| Compound | System | Theory | Remark | C_Q (e²qQ/h) of ¹⁷O [MHz] | Electric field gradient asymmetry parameter |
|---|---|---|---|---|---|
| amorphous InGaZnO4 | O atom (neighbours Zn at 2.02 Å (which has 4 O), In at 2.11 Å (5 O), In at 2.12 Å (5 O), In at 2.27 Å (5 O); 2.54 Å from the defect) at an O vacancy (charge +2; the missing O was bonded to 3 In; nearest metals In at 2.1 Å, In at 2.2 Å, In at 2.2 Å, Zn at 3.0 Å and In at 3.2 Å) | HSE06 on r2SCAN geometries | such values missed their lab check; a learned potential made the glass | 2.82 | 0.66 |